Simulation summary

crystal, functional, remark, shortest Au-Au distance [Å]
asymmetric Σ9 (771)/(-5-57) grain boundary in FCC Au with tilt axis [1-10], r²SCAN, a lower structure may exist; may depend on the cell's size, 2.78